## W2MoReSeS7, 2D slab
PBEsol results
remark: doubtful
work function: 3.93 eV

## Sn3S2Se4, Ga substituting for Sn (next to 3 S and 3 Se) in a sheet, 1 in 9
HSE06 results
remark: doubtful
electron affinity: 6.31 eV

## ordered MgS0.25Se0.5Te0.25 (space group Cm), neutral vacant S site, 32-atom cell, μ_i = μ_i(pure element)
PBEsol results
formation energy: 4.12 eV

## LuAuGe(11-20) (space group P6_3mc), 8.7 Å thick film
r2SCAN results
remark: doubtful: it includes the strain energy of another functional's geometry
surface energy: 1.39 J/m2

## TiAl5 (space group P-62m)
MACE-MPA-0 (machine-learned potential) results
energy of mixing from Ti and Al in the P63/mmc structure: -141.1 meV/atom

## Al5InP3As3 (space group P1)
GFN1-xTB (tight binding) results
shear modulus (Hill average): 27.99 GPa
Young's modulus (Hill average): 72.75 GPa
highest zone-centre vibration of the computed cell: 417.1 cm⁻¹
energy of mixing from Al2PAs and In2PAs in the Cm structure: -122.8 meV/atom

## tantala (Ta2O5) (space group Cmmm), (010) facet, 6.6 Å thick film
HSE06@PBE results
calculated band gap: 3.74 eV
observed: bulk Ta2O5 (phase not stated): band gap = 4.0 eV

## ZnAg5Sb2 (space group C2), far pair
PET-OMat-S (machine-learned potential) results
interaction energy of the pair (negative for attraction): -0.081 eV

## HfSnPtSe6 (space group P3m1), Bi atom occupying a Sn lattice site, on 1 of 4 sublattice sites
PBEsol results
remark: doubtful
net spin moment of the cell: 0.009 μB
largest spin moment on one atom: 0.001 μB

## BaMn2Sb2 (space group I4/mmm)
r2SCAN results
remark: not the ground state
net magnetic moment: 1.64 μB/atom

## ordered Si0.5Ge0.5O2 (space group Cmmm), neutral vacant Ge site, biaxial ε_∥ = -2.25% on (001) ≡ {001}_tet, 24 atoms/cell
PBEsol results
remark: doubtful: the moment doesn't fit the electron count, so bands are partly filled on this k-mesh
net spin moment of the cell: 3.095 μB
largest spin moment on one atom: 0.563 μB

## In2GaPAs2 (space group Cm), (010) surface, 4.2 Å film
revTPSS results
ionization energy: 5.22 eV

## AgAl (space group R-3m), neutral vacant Ag site, Al-rich limit, 32-atom supercell
LDA results
remark: doubtful: it includes the strain energy of another functional's geometry
formation energy: 0.89 eV

## rock-salt scandium phosphide, Y atom occupying a Sc lattice site, on 1 of 16 sublattice sites
r2SCAN results
lattice constant a: 5.351 Å
mean distance from the doped site to its 6 nearest neighbours: 2.739 Å
change in volume per atom: 1.397 %

## Fe2CoNi2(110) (space group I4/mmm), 3.5 Å thick film
PBEsol results
net magnetic moment: 1.77 μB/atom

## Al4PN3 (space group P-43m)
PBE results
volume: 12.9 Å³/atom

## HfTa2C3 (space group P-3m1), neutral Ta vacancy (site 1 of 3), 48-atom cell
PBEsol results
mean outward shift of the defect site's first shell of neighbours: 0.053 Å
largest shift of a host atom: 0.077 Å

## In2Ga4PSbAs4 (space group Pm)
SevenNet-l3i5 (machine-learned potential) results
bulk modulus: 53 GPa

## B2 cobalt aluminide(110), 10.1 Å thick film
PBE results
work function: 4.86 eV

## V2W2MoC3N2 (space group Cm), S atom occupying a C lattice site (next to 2 Mo, 1 V and 3 W), S doping level: 16.7%
r2SCAN results
density of states within about 0.4 eV of the Fermi level: 0.226 states/eV per atom

## hcp ruthenium metal, substitutional Au impurity, Au doping level: 4.17%
LDA results
density of states within about 0.4 eV of the Fermi level: 0.852 states/eV per atom

## B27 titanium monosilicide
WC results
density of states within about 0.2 eV of the Fermi level: 0.312 states/eV per atom

## LiBiO3 (space group R-3)
PBE+D3(BJ) results
mean electron effective mass: 0.37 m_e

## Bi2InSbTe6, Zr atom occupying a Bi lattice site (site 1 of 2) in a sheet, on 1 of 4 sublattice sites
PBEsol results
remark: doubtful
work function: 4.56 eV